Simulation summary

Formula; Space group; Case; Functional; Remark; Result
aluminum nitride; -; carbon at an interstitial site, total magnetic moment 1 μB for q = +1 and 2 μB for q = 0; HISS; "the spin is unsure; such values missed their lab check"; "vertical optical emission energy, conduction band to defect, charge +1 before capture 2.27 eV; vertical photoionisation energy for electron release from charge state 0 4.54 eV; Eem for hole capture at q = 0 (vertical, if radiative) 2.07 eV; vertical excitation energy from the VBM to the defect level, initial charge state +1 4.35 eV"
4H-SiC; P63mc; vacancy of Si next to a vacancy of Si, on the hexagonal site of Si and the quasi-cubic site of Si, net spin 6 μB at charge -2 and 5 μB at charge -3, in a metastable form at charge -2 and -3; HISS; "the same atoms are lower as another defect; the pair isn't bound at some charges; such values missed their lab check"; "vertical optical emission energy, conduction band to defect, charge -2 before capture 0.26 eV; vertical photoionisation energy for electron release from charge state -3 1.07 eV; Eem for hole capture at q = -3 (vertical, if radiative) 2.61 eV; vertical excitation energy from the VBM to the defect level, initial charge state -2 3.42 eV"